DFT results

Within DFT (r2SCAN), ZrTi2Ga4 [I4/mmm, No. 139] is found to have a rms displacement at 298 K (Zr, c) of 0.091 Å, a rms displacement at 298 K (Zr, perpendicular to c) of 0.071 Å, a rms displacement at 298 K (Ti, c) of 0.064 Å, a rms displacement at 298 K (Ti, perpendicular to c) of 0.072 Å, a rms displacement at 298 K (Ga, c) of 0.103 Å and a rms displacement at 298 K (Ga, perpendicular to c) of 0.071 Å.
NaYMgWO6 [P21, No. 4] was studied in DFT (r2SCAN), where its rms displacement at 298 K (Na, a) equals 0.107 Å, its rms displacement at 298 K (Na, b) equals 0.115 Å, its rms displacement at 298 K (Na, c) equals 0.114 Å, its rms displacement at 298 K (Y, a) equals 0.068 Å, its rms displacement at 298 K (Y, b) equals 0.065 Å and its rms displacement at 298 K (Y, c) equals 0.068 Å.
MnHf4(PO4)6 [R-3, No. 148] was studied in r²SCAN+U, where its rms displacement at 298 K (Mn, c) equals 0.075 Å, its rms displacement at 298 K (Mn, perpendicular to c) equals 0.128 Å, its rms displacement at 298 K (Hf, c) equals 0.066 Å, its rms displacement at 298 K (Hf, perpendicular to c) equals 0.067 Å, its rms displacement at 298 K (P, c) equals 0.080 Å and its rms displacement at 298 K (P, perpendicular to c) equals 0.068 Å.
Within r²SCAN+U, MnPt3O6 [Cmmm, No. 65] is found to have a rms displacement at 298 K (O, a) of 0.066 Å, a rms displacement at 298 K (O, b) of 0.066 Å and a rms displacement at 298 K (O, c) of 0.070 Å.
Ca3Ga2N4 [C2/m] was studied in DFT (r2SCAN), where its rms displacement at 298 K (Ca, a) equals 0.074 Å, its rms displacement at 298 K (Ca, b) equals 0.071 Å, its rms displacement at 298 K (Ca, c) equals 0.075 Å, its rms displacement at 298 K (Ga, a) equals 0.072 Å, its rms displacement at 298 K (Ga, b) equals 0.070 Å and its rms displacement at 298 K (Ga, c) equals 0.069 Å.
Within DFT (r2SCAN), Cs4Mg3H10 [Cmce, No. 64] is found to have a rms displacement at 298 K (Cs, a) of 0.134 Å, a rms displacement at 298 K (Cs, b) of 0.142 Å, a rms displacement at 298 K (Cs, c) of 0.154 Å, a rms displacement at 298 K (Mg, a) of 0.120 Å, a rms displacement at 298 K (Mg, b) of 0.117 Å and a rms displacement at 298 K (Mg, c) of 0.112 Å.
Within DFT (r2SCAN), SrCuF4 [I4/mcm, No. 140] is found to have a rms displacement at 298 K (Sr, c) of 0.094 Å, a rms displacement at 298 K (Sr, perpendicular to c) of 0.088 Å, a rms displacement at 298 K (Cu, c) of 0.084 Å, a rms displacement at 298 K (Cu, perpendicular to c) of 0.101 Å, a rms displacement at 298 K (F, c) of 0.129 Å and a rms displacement at 298 K (F, perpendicular to c) of 0.125 Å.
CaBi(BO3)2 [R-3] was studied in DFT (r2SCAN), where its rms displacement at 298 K (Ca, c) equals 0.080 Å, its rms displacement at 298 K (Ca, perpendicular to c) equals 0.084 Å, its rms displacement at 298 K (Bi, c) equals 0.076 Å, its rms displacement at 298 K (Bi, perpendicular to c) equals 0.068 Å, its rms displacement at 298 K (B, c) equals 0.090 Å and its rms displacement at 298 K (B, perpendicular to c) equals 0.075 Å.
VWO4 [P-1, No. 2] was studied in r²SCAN+U, where its rms displacement at 298 K (O, a) equals 0.073 Å, its rms displacement at 298 K (O, b) equals 0.070 Å and its rms displacement at 298 K (O, c) equals 0.072 Å.
Within DFT (r2SCAN), H-type La2Si2O7 is found to have a rms displacement at 298 K (O, a) of 0.092 Å, a rms displacement at 298 K (O, b) of 0.092 Å and a rms displacement at 298 K (O, c) of 0.089 Å.
Mn2CoGe [Imm2, No. 44] was studied in DFT (r2SCAN), where its rms displacement at 298 K (Ge, a) equals 0.075 Å, its rms displacement at 298 K (Ge, b) equals 0.083 Å and its rms displacement at 298 K (Ge, c) equals 0.087 Å.
Within DFT (r2SCAN), MgZnPdF6 [P-31c, No. 163] is found to have a rms displacement at 298 K (Mg, c) of 0.097 Å, a rms displacement at 298 K (Mg, perpendicular to c) of 0.080 Å, a rms displacement at 298 K (Zn, c) of 0.102 Å, a rms displacement at 298 K (Zn, perpendicular to c) of 0.080 Å, a rms displacement at 298 K (Pd, c) of 0.074 Å and a rms displacement at 298 K (Pd, perpendicular to c) of 0.076 Å.
Cu2WS4 [P-42m, No. 111] was studied in r²SCAN+rVV10, where its rms displacement at 298 K (Cu, c) equals 0.152 Å, its rms displacement at 298 K (Cu, perpendicular to c) equals 0.110 Å, its rms displacement at 298 K (W, c) equals 0.117 Å, its rms displacement at 298 K (W, perpendicular to c) equals 0.079 Å, its rms displacement at 298 K (S, c) equals 0.130 Å and its rms displacement at 298 K (S, perpendicular to c) equals 0.108 Å.
Within DFT (r2SCAN), BaMn2O4(O2)2 [Fddd, No. 70] is found to have a rms displacement at 298 K (O, a) of 0.088 Å, a rms displacement at 298 K (O, b) of 0.132 Å and a rms displacement at 298 K (O, c) of 0.129 Å.
Ba5Ti2N6 [P-1] was studied in DFT (r2SCAN), where its rms displacement at 298 K (N, a) equals 0.120 Å, its rms displacement at 298 K (N, b) equals 0.111 Å and its rms displacement at 298 K (N, c) equals 0.114 Å.
Within DFT (r2SCAN), BaCaAlF7 [P2/c, No. 13] is found to have a rms displacement at 298 K (Ba, a) of 0.099 Å, a rms displacement at 298 K (Ba, b) of 0.100 Å, a rms displacement at 298 K (Ba, c) of 0.086 Å, a rms displacement at 298 K (Ca, a) of 0.084 Å, a rms displacement at 298 K (Ca, b) of 0.085 Å and a rms displacement at 298 K (Ca, c) of 0.087 Å.